Ga3As3H2, sheet, on the lattice of Ga3P3H2
functional: PBE
hole effective mass (harmonic mean over directions): 0.158 m_0

Cd5S3Se2 [R3m]
functional: r²SCAN+rVV10
hole effective mass (harmonic mean over directions): 0.341 m_0

AlB2N4Y [No. 156]
functional: LDA
hole effective mass (harmonic mean over directions): 1.229 m_0

AlN2Y [No. 187]
functional: r2SCAN
remark: doubtful
hole effective mass (harmonic mean over directions): 0.298 m_0